First-principles data

We ran DFT-r2SCAN on an H on metal at an O vacancy holding two H (charge 0) in InGaZnO4 in the amorphous state (remark: such values missed their lab check, which had only other elements; a learned potential made the glass; some sites aren't minima in HSE06; some sites include a lasting rearrangement of the glass) and found that its absolute ²H quadrupole coupling constant C_Q, averaged over 30 sites is 0.063 MHz, its lower end of the range of ²H C_Q magnitudes at 30 sites is 0.031 MHz, its ²H C_Q magnitude (max. of 30 sites) is 0.102 MHz, its site-to-site variation in the absolute ²H quadrupole coupling constant C_Q (1σ, 30 sites) is 0.020 MHz, its size of the quadrupole coupling C_Q of ²H (mean over the 6 sites where it's bonded to 1 Ga and 1 Zn) is 0.076 MHz and its size of the quadrupole coupling C_Q of ²H (mean over the 5 sites where it's bonded to 2 In) is 0.052 MHz.
When an H on metal at an O vacancy holding two H (charge +2) in amorphous multicomponent oxide with In, Ga and Zn cations in a mole ratio of 4:1:1 is calculated with HSE06 on r²SCAN geometries (remark: such values missed their lab check, which had only other elements; a learned potential made the glass; some sites include a lasting rearrangement of the glass), the absolute ²H quadrupole coupling constant C_Q, averaged over 4 sites is 0.032 MHz, the lower end of the range of ²H C_Q magnitudes at 4 sites is 0.018 MHz, the ²H C_Q magnitude (max. of 4 sites) is 0.051 MHz and the site-to-site variation in the absolute ²H quadrupole coupling constant C_Q (1σ, 4 sites) is 0.015 MHz.